Task: estimate the HSE06 + spin-orbit coupling result for LiMgAuSn [F-43m].
Answer: undoped carriers of each sign (300 K) 1.1e+21 per cm³, undoped carriers of each sign (600 K) 1.1e+21 per cm³ and undoped carriers of each sign (900 K) 1.2e+21 per cm³

Q: What does r2SCAN + spin-orbit coupling give for HfTi2Ni3PdAs4 [Pm] (remark: The undoped crystal's own electrons and holes change the coefficient by 10 μV/K or more up to 10²⁰ per cm³ at 300 K, up to 10²¹ at 600 K and up to 10²¹ at 900 K, and the second set's often at heavier doping and lower temperature too. Those values, of which some even have their sign reversed, hang on the overlap, and on giving electrons and holes the same relaxation time. r2SCAN can close a real gap. HSE06 gives these bands no gap)?
A: The undoped carriers of each sign (300 K) is 1.9e+20 per cm³, the undoped carriers of each sign (600 K) is 4e+20 per cm³ and the undoped carriers of each sign (900 K) is 7.1e+20 per cm³.

Task: estimate the r2SCAN + spin-orbit coupling result for BaRh2Si9 [C2/c] (remark: The undoped crystal's own electrons and holes change the coefficient by 10 μV/K or more up to 10¹⁹ per cm³ at 300 K, up to 10²⁰ at 600 K and up to 10²⁰ at 900 K, and the second set's often at heavier doping and lower temperature too. Those values hang on the gap, and on giving electrons and holes the same relaxation time. HSE06 gives these bands a gap of 0.33 eV).
Answer: undoped carriers of each sign (300 K) 2e+18 per cm³, undoped carriers of each sign (600 K) 2.6e+19 per cm³ and undoped carriers of each sign (900 K) 8.3e+19 per cm³

Q: What does HSE06 + spin-orbit coupling give for Cu2CdSiTeS3 [Cm]?
A: The undoped carriers of each sign (900 K) is 1.5e+15 per cm³.

Q: What does HSE06 + spin-orbit coupling give for PtSe2 [R-3m]?
A: The undoped carriers of each sign (600 K) is 1.1e+17 per cm³ and the undoped carriers of each sign (900 K) is 2.2e+18 per cm³.

Q: What does r2SCAN + spin-orbit coupling give for Hf2ZrPd4Sb4 [I-42m] (remark: The undoped crystal's own electrons and holes change the coefficient by 10 μV/K or more up to 10¹⁹ per cm³ at 900 K, and the second set's often at heavier doping and lower temperature too. Those values hang on the gap, and on giving electrons and holes the same relaxation time. HSE06 gives these bands a gap of 0.93 eV)?
A: The undoped carriers of each sign (600 K) is 6.2e+16 per cm³ and the undoped carriers of each sign (900 K) is 1.9e+18 per cm³.

Q: What does HSE06 + spin-orbit coupling give for Sb3AsTe6 [P21/m]?
A: The undoped carriers of each sign (300 K) is 8.8e+16 per cm³, the undoped carriers of each sign (600 K) is 4e+18 per cm³ and the undoped carriers of each sign (900 K) is 1.9e+19 per cm³.

Task: estimate the HSE06 + spin-orbit coupling result for RhAsS4 [C2/m].
Answer: undoped carriers of each sign (900 K) 5e+16 per cm³

Q: What does HSE06 + spin-orbit coupling give for Zr2Ni2AlBi [I-42d]?
A: The undoped carriers of each sign (600 K) is 2.8e+17 per cm³ and the undoped carriers of each sign (900 K) is 5.4e+18 per cm³.

Q: What does r2SCAN + spin-orbit coupling give for AuAsSe [Pca21] (remark: The undoped crystal's own electrons and holes change the coefficient by 10 μV/K or more up to 10¹⁹ per cm³ at 600 K and up to 10¹⁹ at 900 K, and the second set's often at heavier doping and lower temperature too. Those values, of which some even have their sign reversed, hang on the gap, and on giving electrons and holes the same relaxation time. r2SCAN usually makes a gap too narrow. HSE06 gives these bands a gap of 0.71 eV)?
A: The undoped carriers of each sign (300 K) is 3.8e+15 per cm³, the undoped carriers of each sign (600 K) is 9.1e+17 per cm³ and the undoped carriers of each sign (900 K) is 7.7e+18 per cm³.

Task: estimate the HSE06 + spin-orbit coupling result for LaAlTe2 [Pm].
Answer: undoped carriers of each sign (300 K) 1e+14 per cm³, undoped carriers of each sign (600 K) 7.9e+16 per cm³ and undoped carriers of each sign (900 K) 1.1e+18 per cm³

Task: estimate the HSE06 + spin-orbit coupling result for Ag5(PO4)F2 [Amm2].
Answer: undoped carriers of each sign (900 K) 1.6e+16 per cm³

Q: What does HSE06 + spin-orbit coupling give for CuCd2InS4 [I-42m]?
A: The undoped carriers of each sign (900 K) is 5.4e+15 per cm³.

Task: estimate the r2SCAN + spin-orbit coupling result for ZnMoN2 [P63/mmc] (remark: The undoped crystal's own electrons and holes change the coefficient by 10 μV/K or more up to 10¹⁹ per cm³ at 600 K and up to 10¹⁹ at 900 K, and the second set's often at heavier doping and lower temperature too. Those values, of which some even have their sign reversed, hang on the gap, and on giving electrons and holes the same relaxation time. r2SCAN usually makes a gap too narrow. HSE06 gives these bands a gap of 0.98 eV).
Answer: undoped carriers of each sign (300 K) 3.4e+15 per cm³, undoped carriers of each sign (600 K) 9.6e+17 per cm³ and undoped carriers of each sign (900 K) 8.3e+18 per cm³

Task: estimate the HSE06 + spin-orbit coupling result for ZnAlSbTe [R3m].
Answer: undoped carriers of each sign (900 K) 4.7e+14 per cm³

Task: estimate the HSE06 + spin-orbit coupling result for TeS [P1].
Answer: undoped carriers of each sign (600 K) 1.4e+14 per cm³ and undoped carriers of each sign (900 K) 2.5e+16 per cm³

Q: What does r2SCAN + spin-orbit coupling give for ThCuPO [P4/nmm] (remark: The undoped crystal's own electrons and holes change the coefficient by 10 μV/K or more up to 10²⁰ per cm³ at 300 K, up to 10²⁰ at 600 K and up to 10²⁰ at 900 K, and the second set's often at heavier doping and lower temperature too. Those values hang on the overlap, and on giving electrons and holes the same relaxation time. r2SCAN can close a real gap)?
A: The undoped carriers of each sign (300 K) is 4.3e+19 per cm³, the undoped carriers of each sign (600 K) is 7.8e+19 per cm³ and the undoped carriers of each sign (900 K) is 1.2e+20 per cm³.

Task: estimate the HSE06 + spin-orbit coupling result for Ag3VSeS3 [R3m] (remark: The electrons are so heavy that they may hop rather than move in bands, which the calculation assumes).
Answer: undoped carriers of each sign (900 K) 2.4e+16 per cm³

Task: estimate the HSE06 + spin-orbit coupling result for BiIn2S4 [Imma].
Answer: undoped carriers of each sign (300 K) 2.4e+21 per cm³, undoped carriers of each sign (600 K) 2.4e+21 per cm³ and undoped carriers of each sign (900 K) 2.4e+21 per cm³

Task: estimate the r2SCAN + spin-orbit coupling result for half-Heusler LiZnSb (remark: The undoped crystal's own electrons and holes change the coefficient by 10 μV/K or more up to 10¹⁸ per cm³ at 900 K, and the second set's often at heavier doping and lower temperature too. Those values hang on the gap, and on giving electrons and holes the same relaxation time. r2SCAN usually makes a gap too narrow. HSE06 gives these bands a gap of 1.17 eV).
Answer: undoped carriers of each sign (600 K) 2.9e+15 per cm³ and undoped carriers of each sign (900 K) 1.7e+17 per cm³

Q: What does HSE06 + spin-orbit coupling give for HgCd2Te3 [Cmc21]?
A: The undoped carriers of each sign (600 K) is 4.5e+15 per cm³ and the undoped carriers of each sign (900 K) is 1.1e+17 per cm³.

Q: What does r2SCAN + spin-orbit coupling give for Bi3ScS6 [P21/m] (remark: The undoped crystal's own electrons and holes change the coefficient by 10 μV/K or more up to 10¹⁹ per cm³ at 900 K, and the second set's often at heavier doping and lower temperature too. Those values hang on the gap, and on giving electrons and holes the same relaxation time. r2SCAN usually makes a gap too narrow. HSE06 gives these bands a gap of 1.07 eV)?
A: The undoped carriers of each sign (600 K) is 5.4e+16 per cm³ and the undoped carriers of each sign (900 K) is 1.4e+18 per cm³.

Q: What does HSE06 + spin-orbit coupling give for BaCaSi [Pnma]?
A: The undoped carriers of each sign (600 K) is 1.1e+17 per cm³ and the undoped carriers of each sign (900 K) is 2e+18 per cm³.

Q: What does r2SCAN + spin-orbit coupling give for RhTeCl [C2/m] (remark: The undoped crystal's own electrons and holes change the coefficient by 10 μV/K or more up to 10¹⁸ per cm³ at 600 K and up to 10¹⁹ at 900 K, and the second set's often at heavier doping and lower temperature too. Those values, of which some even have their sign reversed, hang on the gap, and on giving electrons and holes the same relaxation time. r2SCAN usually makes a gap too narrow. HSE06 gives these bands a gap of 1.63 eV)?
A: The undoped carriers of each sign (600 K) is 5.1e+16 per cm³ and the undoped carriers of each sign (900 K) is 1.9e+18 per cm³.